{"compound": "amorphous HfO2 surface with F at an areal density of 6.7 atoms/nm²", "system": "surface Hf atom (bonded to 3 O and 3 F, and to S of the adsorbate; 2.7 Å below the adsorbate-free surface's top heavy atom) beside intact adsorbed EtSH, adsorbate coverage of 0.84 per nm²", "method": "PBEsol ΔSCF on r2SCAN+rVV10 geometries", "remark": "its lab check passed, but had no case like this; one small patch, and a learned potential made the glass; the surface is metastable, as it has a lower form; its calibration, in a metal, may not carry over; less sure for a transition metal in a compound", "core-level Hf 4f7/2 binding energy (from the vacuum level of the adsorbate-free surface, calibrated to one measured line) [eV]": 22.13}